First-principles data

formula  functional  remark  result
the gas-phase dissociative electron attachment e⁻ + RhH3 → RhH2 + H⁻  ωB97M-V//ωB97X-D3(BJ)  not checked against measurements  thermochemical threshold energy at 0 K 2.04 eV
splitting of molecularly adsorbed H2 into 2 H adatoms on Al/Sc-terminated Al3Sc(111)  rev-vdW-DF2  not checked against measurements  reaction energy (each species adsorbed separately) -0.59 eV